Calculated properties

[r2SCAN+rVV10] C8H10Cl2N6Zn (C2/c): electron mass (at 3° from c) = 2.3 m_e, electron mass (along b) = 2.5 m_e, electron mass (at 3° from the normal to the bc plane) = 5.3 m_e
[DFT (r2SCAN)] Sr₃Zn₂Ga₂ (No. 12): bulk modulus = 33 GPa